Computed values

Within WC, Mg3TeSe2 (Immm) (-1% biaxial strain in the (010) plane) is found to have an average electron effective mass of 0.26 mₑ.
Within HSE06+D3(BJ), C14H8S6 (P21/c) (at 4 GPa) (remark: doubtful: the cell isn't fully relaxed) is found to have an average electron effective mass of 1.45 mₑ.
C6H22Br4N2Sn (P-1) was studied in r2SCAN, where its average electron effective mass equals 0.97 mₑ.
Within PBEsol, Al7P4Sb3 (R3) is found to have an average electron effective mass of 0.31 mₑ.
Within r2SCAN, Cs4HgP2 (R-3m) is found to have an average electron effective mass of 0.32 mₑ.
Lu3Cu3SeS5 (P31m) was studied in HSE06 (remark: doubtful), where its average electron effective mass equals 0.76 mₑ.
alpha-Mg2C3 (+1% biaxial strain in the (001) plane) was studied in PBEsol, where its average electron effective mass equals 0.45 mₑ.
Within MS-PBEl, C7H5IO2 (P21) is found to have an average electron effective mass of 4.38 mₑ.